Simulation summary

r2SCAN+rVV10 gives monoclinic SbO(PO4) (C2/c, #15) a magnetic moment of 0.00 μB per atom.

r2SCAN meta-GGA gives rhombohedral LaHfN2 (R-3m, #166) a magnetic moment of 0.00 μB per atom.

r2SCAN+rVV10 gives BaAs (P-62m) a magnetic moment of 0.00 μB per atom.

r2SCAN meta-GGA gives monoclinic KLiZnO2 (C2/m, #12) a magnetic moment of 0.00 μB per atom.